Compound & Space group & Theory & Heat of formation [eV atom⁻¹] \\
\hline
Cu2CdGeO4 & I-42m & r²SCAN+rVV10 & -1.1 \\
ordered Hf$_{0.5}$Zr$_{2.5}$N$_{2}$ & C2/m & r²SCAN & -1.6 \\